Calculated properties

HfZr$_6$C$_2$N$_5$ in Imm2 by AM05 → density of electronic states g(E) within roughly 0.4 eV on either side of the Fermi level 0.276 states/eV per atom
copper germanium selenide in P31m, Si$_{Ge}$, 1 in 6 by rMS-RPBEl → density of electronic states g(E) within roughly 0.4 eV on either side of the Fermi level 0.423 states/eV per atom
Ag$_4$Cu$_5$ in P3m1, Mg$_{Ag}$ (site 2 of 4), 25% Mg by LAK → density of electronic states g(E) within roughly 0.4 eV on either side of the Fermi level 0.290 states/eV per atom
TiSn$_2$PtSe$_8$ in P1, Sn$_{Se}^{×}$ (site 3 of 8), 24-atom cell by hybrid DFT (HSE06) (remark: doubtful: the run may have ended in a false, metastable or unconverged electronic or spin state) → density of electronic states g(E) within roughly 0.4 eV on either side of the Fermi level 0.205 states/eV per atom
CoPdNi$_2$Te$_6$ in R3, Mn$_{Ni}$ (next to 1 Pd and 6 Te), 1 in 6 by DFT-PBEsol → density of electronic states g(E) within roughly 0.4 eV on either side of the Fermi level 0.658 states/eV per atom, spin polarization near E$_F$ -5.17 %, total spin moment per cell 2.58 Bohr magnetons, highest spin moment of any atom 2.527 Bohr magnetons
SrPt$_2$CuGa in I$\bar{4}$m2, Pd$_{Cu}$, 1 in 5 by DFT (r2SCAN) → density of electronic states g(E) within roughly 0.4 eV on either side of the Fermi level 0.410 states/eV per atom
CaPdCd in Pnma by DFT (r2SCAN) → density of electronic states g(E) within roughly 0.4 eV on either side of the Fermi level 0.401 states/eV per atom
CuIn5 in I4/mcm by DFT (r2SCAN) → density of electronic states g(E) within roughly 0.4 eV on either side of the Fermi level 0.357 states/eV per atom
Ti$_6$O in C2/m, P$_{O}$, 1 in 4 by BLYP → density of electronic states g(E) within roughly 0.4 eV on either side of the Fermi level 0.978 states/eV per atom
Ti2NiAu in P4mm by DFT-PBEsol → density of electronic states g(E) within roughly 0.4 eV on either side of the Fermi level 0.887 states/eV per atom
Ga2SbBi in I-42d by DFT-PBEsol → density of electronic states g(E) within roughly 0.4 eV on either side of the Fermi level 0.065 states/eV per atom
NbIr in P4/mmm, As$_{Ir}$, 1 in 16 by hybrid DFT (HSE06) → density of electronic states g(E) within roughly 0.4 eV on either side of the Fermi level 0.575 states/eV per atom
Co$_4$PtNi in P6/mmm, Vac$_{Pt}^{×}$, 36-atom cell by DFT (r2SCAN) → density of electronic states g(E) within roughly 0.4 eV on either side of the Fermi level 0.779 states/eV per atom, spin polarization near E$_F$ -67.66 %, highest spin moment of any atom 2.114 Bohr magnetons
Pd$_2$AgSn in Fm$\bar{3}$m, Ni$_{Pd}$, 25% Ni by DFT (LDA) → density of electronic states g(E) within roughly 0.4 eV on either side of the Fermi level 0.442 states/eV per atom
MoMnFeAl in F-43m by DFT-PBEsol → density of electronic states g(E) within roughly 0.4 eV on either side of the Fermi level 0.624 states/eV per atom
ZrTiSe$_3$Te in P3m1, Te$_{Ti}^{×}$, 54-atom cell by DFT (r2SCAN) → density of electronic states g(E) within roughly 0.4 eV on either side of the Fermi level 0.248 states/eV per atom